Li3NbO4 (P2/c) | r2SCAN | elastic constant (C46) -28.7 GPa